Calculated properties

CoAl in Pm-3m, no. 221, under [100] uniaxial compressive stress by DFT (r2SCAN) (remark: run without spin, though a magnetic state lies lower at the highest stress) => d(Co–Co) of the most stretched bond at a compressive strain of 0% 2.820 Å, d(Co–Co) of the most stretched bond at a compressive strain of 0.8% 2.826 Å, d(Co–Co) of the most stretched bond at a compressive strain of 2% 2.834 Å, d(Co–Co) of the most stretched bond at a compressive strain of 4% 2.850 Å, d(Co–Co) of the most stretched bond at a compressive strain of 6% 2.865 Å